Simulation summary

## CsBH$_{4}$ (P4$_{2}$/nmc)
r2SCAN meta-GGA results
effective mass of electrons: 0.66 m₀

## CsTlF$_{2}$ (C2/m)
r2SCAN meta-GGA results
effective mass of electrons: 0.72 m₀

## Sr3Fe3SbSi2O14 (P321)
r2SCAN+U results
effective mass of electrons: 8.40 m₀

## Tl$_{2}$AgScCl$_{6}$ (R-3)
r2SCAN+rVV10 results
effective mass of electrons: 3.10 m₀

## DyTmAg$_{2}$Te$_{4}$ (Cmm2)
r2SCAN+rVV10 results
effective mass of electrons: 0.59 m₀

## Na2UO4 (Cmmm)
r2SCAN meta-GGA results
effective mass of electrons: 16.00 m₀

## C6H4Ag2N2O5 (P21/c)
r2SCAN+rVV10 results
effective mass of electrons: 15.00 m₀

## Sr$_{2}$CuFeO$_{3}$S (P4/nmm)
HSE06 hybrid DFT results
effective mass of electrons: 21.00 m₀

## ZnFe2Cl8 (C2/m)
r2SCAN+U+rVV10 results
effective mass of electrons: 14.00 m₀

## Zn$_{2}$FeAl$_{3}$O$_{8}$ (R-3m)
r2SCAN+U results
effective mass of electrons: 12.00 m₀

## Hf2ON2 (P21/m)
r2SCAN meta-GGA results
effective mass of electrons: 0.57 m₀

## Rb$_{5}$VO$_{4}$F$_{2}$ (Amm2)
r2SCAN meta-GGA results
effective mass of electrons: 0.72 m₀